Simulation summary

Compound & Case & Method & Remark & Stable charge across the gap of Ge [e] \\
\hline
a Ge dangling bond (backed by three Ge) with added OH near the interface of GeO2 on Ge(001) & 0.8 Å into the Ge from interface 1 & DFT-HSE06 & one site in one model; shallow levels aren't counted; a lower structure may be missing & 0.00 \\